monoclinic B4N2AsP in No. 6 by HSEsol (remark: doubtful: the cell and its end members may not have kept one structure) → B2NP–B2NAs mixing energy (Pmn21 endmembers as reference) 6.743 meV atom⁻¹